Simulation summary

r2SCAN+rVV10 gives C4H14Na2O9S4 in Pc a C46 of -0.9 GPa. r2SCAN+rVV10 predicts that C6H14CuO8 in P2_1/c has a number of electrons in occupied 2p states per O atom of 4.7 and a mean energy of the filled oxygen 2p states measured from the valence band edge of -4.44 eV.